| Formula | Symmetry | System | Functional | Result |
|---|---|---|---|---|
| trigonal Nb2WVS8 | P3m1 | - | rSCAN | DOS within ~0.4 eV of EF 0.399 states/eV per atom; spin polarization near the Fermi level -0.57 %; largest on-site spin moment 1.036 μB |
| Ir2NiAg2Cu7 | Pmm2 | - | r²SCAN+rVV10 | DOS within ~0.4 eV of EF 0.646 states/eV per atom |
| tetragonal Rh2NiAgAl12 | I4/mmm | pressurized to 6 GPa | r²SCAN | DOS within ~0.4 eV of EF 0.310 states/eV per atom |
| Ta6NbC7 | R-3m | at 3 GPa | RPBE | DOS within ~0.4 eV of EF 0.306 states/eV per atom |
| Lu2CoAl8 | P4/mmm | at 3 GPa | GGA-PBEsol | DOS within ~0.4 eV of EF 0.309 states/eV per atom |
| orthorhombic CuAl5 | Pmmn | - | GGA-PBE | DOS within ~0.4 eV of EF 0.396 states/eV per atom |
| hexagonal Mo3ReS6Se2 | P-6m2 | uniaxial strain ε = +0.5% along [1-100] | PBE+D3(BJ) | DOS within ~0.4 eV of EF 0.243 states/eV per atom; spin polarization near the Fermi level 17.88 %; largest on-site spin moment 0.304 μB; E_strain 0.194 meV/atom; uniaxial stress (tension positive) 0.723 GPa |
| orthorhombic Pd5Al3 | Pbam | (010)-plane biaxial strain: +3%, cell clamped out of plane | GGA-PBE | DOS within ~0.4 eV of EF 0.343 states/eV per atom |
| monoclinic Ta2Nb2V2C5N | Pm | +1% equibiaxial strain in (001) | LDA | DOS within ~0.4 eV of EF 0.458 states/eV per atom |
| orthorhombic Mo3VSe8 | Pmm2 | +4.5% shear, axes [001] and [010] | optB88-vdW | DOS within ~0.4 eV of EF 0.303 states/eV per atom; E_strain 1.307 meV/atom; shear component of the stress tensor 0.396 GPa |
| hexagonal molybdenum diboride | P63/mmc | pressurized to 16 GPa | PW91 | DOS within ~0.4 eV of EF 0.279 states/eV per atom |
| Mo5B2Si | I4/mcm | at 10 GPa | TPSS | DOS within ~0.4 eV of EF 0.595 states/eV per atom |
| trigonal YGe2SbTe5 | P3m1 | P3m1 site ordering, fraction of unlike pairs = 10% | r²SCAN | DOS within ~0.4 eV of EF 0.484 states/eV per atom |
| monoclinic Pt2S2SeTe | Cm | uniaxial strain ε = -2% along [010] | PBE+D3(BJ) | DOS within ~0.4 eV of EF 0.251 states/eV per atom; E_strain 3.253 meV/atom; uniaxial stress (tension positive) -2.613 GPa |
| monoclinic Ta2WMoS8 | Cm | (001)-plane biaxial strain: +2.4%, cell clamped out of plane | PBE+D3(BJ) | DOS within ~0.4 eV of EF 0.408 states/eV per atom; E_strain 8.896 meV/atom; average in-plane stress (tensile positive) 3.132 GPa |
| TiVO4 | P21/c | - | GGA-PBE | DOS within ~0.4 eV of EF 0.424 states/eV per atom; spin polarization near the Fermi level 90.00 %; largest on-site spin moment 0.750 μB; energy difference ΔE with respect to the Pmn21 ordered configuration 8.474 meV/atom |